Within PBE, BST50 (BaSrTi2O6) (P4/mmm, No. 123) (under uniaxial strain of -0.5% in the [001] direction) (remark: doubtful) is found to have a hole conductivity effective mass (directional harmonic mean) of 1.206 m₀.